{"formula": "Co", "sg": "P6_3/mmc", "case": "[0001] step on the (10-10) surface, single-layer height, without reconstruction", "xc": "LDA on rescaled PBEsol geometries", "remark": "not checked against measurements; not resolved from the numerical error", "inverse-square step repulsion constant A (A/w² contribution to the step energy per length at separation w) [meV Å]": 35}
{"formula": "Rh", "sg": "Fm-3m", "case": "[001] step on the (110) surface, single-layer height, without reconstruction", "xc": "DFT (PBEsol)", "remark": "not checked against measurements; not converged with the slab's thickness or the k-mesh; not resolved from the numerical error", "inverse-square step repulsion constant A (A/w² contribution to the step energy per length at separation w) [meV Å]": 100}